1. ZnPSe2S [No. 2]: HSE06 (on a learned potential's structures, which DFT didn't relax again where its forces were small, with any size correction from that potential's own relaxations, and in HSE06's lattice) (remark: here with no correction for the supercell's size) migration barrier for Zn by vacancies along the easiest path, by HSE06 0.14 eV
2. CuZn2AlSe4 [I-42m]: HSE06 (on a learned potential's structures, which DFT didn't relax again where its forces were small, with any size correction from that potential's own relaxations, and in HSE06's lattice) migration barrier for Zn by vacancies along the easiest path, by HSE06 0.97 eV